{"compound": "Zr6NbAu", "space_group": "C2/m, monoclinic", "system": "In-for-Au substitution, 1 in every 4 substituted", "method": "DFT (r2SCAN)", "remark": "doubtful", "substitution energy [eV]": 0.06}
{"compound": "Ti5NbC3", "space_group": "C2/m, monoclinic", "system": "Ag-for-Ti substitution (site 2 of 4), 1 in every 20 substituted", "method": "DFT-PBEsol", "substitution energy [eV]": 3.07}
{"compound": "MgPd2Cu", "space_group": "P4/mmm, tetragonal", "system": "Pt-for-Pd substitution, 1 in every 16 substituted", "method": "PET-OMat-S (machine-learned potential)", "substitution energy [eV]": -0.13}
{"compound": "VH4O2Cl2", "space_group": "C2/m, monoclinic", "system": "S-for-Cl substitution, 1 in every 10 substituted", "method": "hybrid DFT (HSE06)", "remark": "not the ground state; doubtful: it relaxed to a cell whose proportions differ from the given one's by over 8%", "substitution energy [eV]": 1.54}
{"compound": "Y8CSe3S4", "space_group": "R-3m, rhombohedral", "system": "La-for-Y substitution (next to 3 S and 3 Se), 1 in every 16 substituted", "method": "DFT (r2SCAN)", "substitution energy [eV]": -0.06}
{"compound": "NbWCo6", "space_group": "P-6m2", "system": "Fe substituting for Co (site 1 of 2), 1 in 18", "method": "DFT (r2SCAN)", "remark": "doubtful: it includes the strain energy of another functional's geometry", "substitution energy [eV]": 0.50}
{"compound": "orthorhombic perovskite KNbO3", "system": "Ir-for-Nb substitution, 1 in every 6 substituted", "method": "DFT (r2SCAN)", "remark": "doubtful", "substitution energy [eV]": 8.24}
{"compound": "L12 TiIr3", "system": "Cu-for-Ir substitution, 1 in every 24 substituted", "method": "hybrid DFT (HSE06)", "substitution energy [eV]": 1.06}
{"compound": "Pd5Ag7Sn3Sb", "space_group": "Pm", "system": "Zn substituting for Ag (site 6 of 7), 1 in 14", "method": "r2SCAN+SOC", "remark": "doubtful: it includes the strain energy of another functional's geometry", "substitution energy [eV]": -0.26}
{"compound": "IrPd5", "space_group": "P-6m2, hexagonal", "system": "Pt-for-Pd substitution (site 2 of 3), 1 in every 45 substituted", "method": "BEEF-vdW", "remark": "doubtful: it includes the strain energy of another functional's geometry", "substitution energy [eV]": -0.04}
{"compound": "ScPd4As2", "space_group": "P42/mnm, tetragonal", "system": "P-for-As substitution, 1 in every 8 substituted", "method": "DFT-PBEsol", "substitution energy [eV]": -0.57}
{"compound": "La2AsSb", "space_group": "R-3m, rhombohedral", "system": "Sn-for-Sb substitution, 1 in every 7 substituted", "method": "DFT-PBEsol", "substitution energy [eV]": 1.49}
{"compound": "Ir", "space_group": "I4/mmm, tetragonal", "system": "Re substitutional, 1 in every 36 substituted", "method": "PET-OMat-S (machine-learned potential)", "substitution energy [eV]": -0.67}
{"compound": "Ba2PtCuZn6", "space_group": "R-3m, rhombohedral", "system": "Li-for-Zn substitution, 1 in every 18 substituted", "method": "DFT-PBEsol", "substitution energy [eV]": 0.10}
{"compound": "AgInSe2", "space_group": "R-3m, rhombohedral", "system": "Pb-for-Ag substitution, 1 in every 7 substituted", "method": "DFT-PBEsol", "substitution energy [eV]": -0.93}
{"compound": "LuPdAl", "space_group": "P31m", "system": "Ag substituting for Pd (6-fold site), 1 in 9", "method": "SevenNet-0 (machine-learned potential)", "substitution energy [eV]": 1.61}
{"compound": "hexagonal WC", "space_group": "P-6m2", "system": "Se substituting for C, 1 in 18", "method": "DFT-PBEsol", "substitution energy [eV]": 3.24}
{"compound": "CuTi2Te4", "space_group": "I41/amd, tetragonal", "system": "Sn-for-Ti substitution, 1 in every 8 substituted", "method": "hybrid DFT (HSE06)", "remark": "doubtful: it includes the strain energy of another functional's geometry", "substitution energy [eV]": 1.35}
{"compound": "NbVF6", "space_group": "Fm-3m, cubic", "system": "Hf-for-Nb substitution, 1 in every 4 substituted", "method": "optB86b-vdW", "remark": "not the ground state; doubtful: it includes the strain energy of another functional's geometry", "substitution energy [eV]": -4.13}
{"compound": "ZrB2", "space_group": "P-3m1", "system": "Na substituting for Zr, 1 in 18", "method": "DFT (r2SCAN)", "substitution energy [eV]": 4.46}
{"compound": "Fe3ZnC", "space_group": "Pm-3m, cubic", "system": "Ga-for-Zn substitution, 1 in every 8 substituted", "method": "MACE-MPA-0 (machine-learned potential)", "substitution energy [eV]": -0.35}
{"compound": "Co3Si", "space_group": "P63/mmc, hexagonal", "system": "Li-for-Co substitution, 1 in every 18 substituted", "method": "DFT-PBEsol", "substitution energy [eV]": 0.39}
{"compound": "Fe3Al2Si3", "space_group": "P-1", "system": "Ta substituting for Al (13-fold site), 1 in 8", "method": "SCAN+rVV10", "remark": "doubtful: it includes the strain energy of another functional's geometry", "substitution energy [eV]": 1.43}
{"compound": "ThSi2-type YSi2", "system": "Pd-for-Si substitution, 1 in every 20 substituted", "method": "DFT (LDA)", "remark": "doubtful: it includes the strain energy of another functional's geometry", "substitution energy [eV]": -2.29}
{"compound": "ZrI2Cl", "space_group": "Amm2, orthorhombic", "system": "Te-for-I substitution (site 2 of 3), 1 in every 16 substituted", "method": "vdW-DF2", "substitution energy [eV]": 0.51}
{"compound": "Pd3Se2", "space_group": "Cmcm, orthorhombic", "system": "S-for-Se substitution (8-fold site), 1 in every 12 substituted", "method": "DFT (r2SCAN)", "substitution energy [eV]": 0.22}
{"compound": "2H-CuAlO2", "space_group": "P63/mmc", "system": "B substituting for Cu, 1 in 8", "method": "DFT (r2SCAN)", "substitution energy [eV]": 2.30}
{"compound": "Ag2ZnAsS4", "space_group": "I-4, tetragonal", "system": "Si-for-As substitution, 1 in every 4 substituted", "method": "DFT (r2SCAN)", "remark": "doubtful: the cells may differ in a second way, such as a distortion that only some of them made, so their differences needn't come from the stated change", "substitution energy [eV]": -2.88}
{"compound": "chalcopyrite CdSnAs2", "system": "Rh-for-Cd substitution, 1 in every 8 substituted", "method": "hybrid DFT (HSE06)", "remark": "doubtful: it includes the strain energy of another functional's geometry", "substitution energy [eV]": 0.93}
{"compound": "AgCN4H4", "space_group": "P-1, triclinic", "system": "Cd-for-Ag substitution, 1 in every 4 substituted", "method": "HSE06+D3(BJ)", "remark": "doubtful: it includes the strain energy of another functional's geometry", "substitution energy [eV]": 0.50}
{"compound": "Ti5Sn3", "space_group": "P63/mcm, hexagonal", "system": "Bi-for-Ti substitution (8-fold site), 1 in every 20 substituted", "method": "TM", "remark": "doubtful: it includes the strain energy of another functional's geometry", "substitution energy [eV]": 3.17}
{"compound": "Ca2SCl2", "space_group": "R-3m", "system": "Se substituting for S, 1 in 7", "method": "HSE06+D3(BJ)", "remark": "doubtful: it includes the strain energy of another functional's geometry", "substitution energy [eV]": 0.44}